{"formula": "lead indium niobium oxide Pb2InNbO6", "sg": "Fm-3m, cubic", "xc": "HISS", "atomic volume [Å3/atom]": 13.5}
{"formula": "MoPt2-type CrNi2", "xc": "LAK", "remark": "doubtful: it includes the strain energy of another functional's geometry", "E_f [eV atom⁻¹]": 0.35}
{"formula": "lead germanide PbGe3", "sg": "R-3m, rhombohedral", "xc": "PBEsol", "calculated bandgap [eV]": 0.00}
{"formula": "strontium magnesium telluride SrMg5Te6", "sg": "C2/m, monoclinic", "xc": "HSE06", "average distance from the Mg site to its 6 nearest neighbors [Å]": 3.005}
{"formula": "CaMg2Ag3", "sg": "P4/mmm", "xc": "PBEsol", "DOS near E_F (about ±0.2 eV) [states/eV per atom]": 0.388, "single-crystal elastic constant C11 [GPa]": 56.12, "single-crystal elastic constant C12 [GPa]": 62.61, "single-crystal elastic constant C13 [GPa]": 51.94, "single-crystal elastic constant C33 [GPa]": 88.43, "single-crystal elastic constant C44 [GPa]": 33.08}
{"formula": "CuGa3P2S2", "sg": "P-4m2, tetragonal", "case": "constrained to the CuIn3P2S2 lattice", "xc": "HSE12", "calculated bandgap [eV]": 1.30}
{"formula": "intermetallic Ca3MgCu2", "sg": "P4/mmm, tetragonal", "case": "-0.5% equibiaxial strain in (100)", "xc": "r2SCAN+D3(BJ)", "atomic volume [Å3/atom]": 24.2}
{"formula": "scandium silver telluride ScAgTe2", "sg": "P-42_1m, tetragonal", "xc": "PET-OMAD-S (machine-learned potential)", "remark": "without LO-TO splitting", "highest Γ-point phonon frequency [cm⁻¹]": 205}
{"formula": "Ag3VTe4", "sg": "P-43m", "xc": "PET-OMat-S (machine-learned potential)", "remark": "without LO-TO splitting", "highest Γ-point phonon frequency [cm⁻¹]": 257}
{"formula": "SrHfV2O8", "sg": "P-3m1", "xc": "PBEsol", "remark": "without LO-TO splitting", "highest Γ-point phonon frequency [cm⁻¹]": 974}
{"formula": "cobalt nickel tungsten arsenide CoNiW2As4", "sg": "P-3m1, trigonal", "case": "constrained to the CoNiW2P4 lattice", "xc": "PBEsol", "lowest optical phonon frequency at Γ (imaginary shown as negative) [cm⁻¹]": 111.7}
{"formula": "BaAuSiGe2", "sg": "I4mm", "xc": "LDA", "DOS near E_F (about ±0.2 eV) [states/eV per atom]": 0.239}
{"formula": "Heusler TiCu2Al", "case": "uniaxial strain ∥ [110]: -1.5%", "xc": "HISS", "lowest optical phonon frequency at Γ (imaginary shown as negative) [cm⁻¹]": 149.0}
{"formula": "TiCo2Al2", "sg": "I4/mmm", "case": "at 4 GPa", "xc": "PBEsol", "volume strain ε_V [%]": -2.445}
{"formula": "lithium aluminum iridium oxide Li2AlIrO4", "sg": "P2/m, monoclinic", "case": "-2% equibiaxial strain in (100)", "xc": "PBEsol", "remark": "without LO-TO splitting", "highest Γ-point phonon frequency [cm⁻¹]": 625}
{"formula": "NaZnAs", "sg": "P63/mmc", "xc": "WC", "E_f [eV atom⁻¹]": -0.39}
{"formula": "Mg3HgTe4", "sg": "P-43m", "case": "+3% uniaxial strain along [001]", "xc": "PET-OMat-S (machine-learned potential)", "energy difference ΔE with respect to the unstrained lattice [meV per atom]": 2.100, "uniaxial tensile stress (negative in compression) [GPa]": 0.680}
{"formula": "cadmium zinc sulfide Cd3Zn2S5", "sg": "R3m, rhombohedral", "xc": "PET-OMat-S (machine-learned potential)", "E_f [eV atom⁻¹]": -0.69}
{"formula": "gold tantalum fluoride AuTaF6", "sg": "P4_2/mcm, tetragonal", "xc": "HISS+SOC", "calculated minimum direct energy gap [eV]": 4.073}
{"formula": "Sc4AgAl3", "sg": "Pmmm", "xc": "PBEsol", "atomic volume [Å3/atom]": 19.0}
{"formula": "hafnium molybdenum nitride HfMoN2", "sg": "Pnnm, orthorhombic", "xc": "PBEsol", "remark": "without LO-TO splitting", "highest Γ-point phonon frequency [cm⁻¹]": 609}
{"formula": "GaAl4As4Sb", "sg": "I-4m2, tetragonal", "xc": "M08-SO", "calculated bandgap [eV]": 3.42}
{"formula": "vanadium gallium carbide V6Ga2C", "sg": "Immm, orthorhombic", "xc": "r2SCAN", "lowest optical phonon frequency at Γ (imaginary shown as negative) [cm⁻¹]": 48.63}
{"formula": "K2In2SiGe3O12", "sg": "P1", "xc": "PBEsol", "lowest optical phonon frequency at Γ (imaginary shown as negative) [cm⁻¹]": 72.14, "mean electronic dielectric constant ε_∞": 3.483, "zero-frequency electronic refractive index (directional average)": 1.866}
{"formula": "intermetallic MgCd2Pd3Zn2", "sg": "Immm, orthorhombic", "xc": "r2SCAN", "E_f [eV atom⁻¹]": -0.44}
{"formula": "tantalum zirconium titanium silicide Ta4Zr3TiSi4", "sg": "C2/m, monoclinic", "xc": "HSE06", "calculated bandgap [eV]": 0.00}
{"formula": "rhodium copper germanide Rh2CuGe", "sg": "P4/mmm, tetragonal", "xc": "MS-B86bl", "DOS near E_F (about ±0.2 eV) [states/eV per atom]": 0.658, "mean carrier speed at the Fermi energy [10⁵ m/s]": 2.833}
{"formula": "HgZn3Se2Te2", "sg": "Cm, monoclinic", "xc": "r2SCAN", "remark": "without LO-TO splitting", "highest Γ-point phonon frequency [cm⁻¹]": 209}
{"formula": "gallium antimonide GaSb", "sg": "Pa-3, cubic", "xc": "PET-MAD-S 1.6 (machine-learned potential)", "atomic volume [Å3/atom]": 26.6}
{"formula": "BaS2", "sg": "I4/mcm", "xc": "PBEsol", "E_f [eV atom⁻¹]": -1.48}
{"formula": "intermetallic Zr2TiAg", "sg": "P4_2/mmc, tetragonal", "xc": "PBEsol", "electrical resistivity at 300 K [μΩ·cm]": 64.4}
{"formula": "Ga3AlPAs3", "sg": "Amm2, orthorhombic", "xc": "PBEsol", "calculated bandgap [eV]": 0.87}